DFT results

crystal & symmetry & case & method & net magnetic moment [μB/atom] \\
\hline
SmIr$_3$B & No. 221 & biaxially strained by -1.5% in the (001) plane & PBEsol+U+SOC & 0.99 \\